DFT results

When Zn2OS (I-42d) (at 300 K) is calculated with r²SCAN, the cubic forces at classical thermal displacements percent of harmonic is 21, the four phonon percent of heat carrying phonons scattering is 12 and the tunnelling percent of conductivity is 1. We ran r²SCAN on Sr$_{3}$MgGeN$_{4}$ (Pnna, No. 52) (T = 300 K) and found that its cubic forces at classical thermal displacements percent of harmonic is 15, its four phonon percent of heat carrying phonons scattering is 4 and its tunnelling percent of conductivity is 10.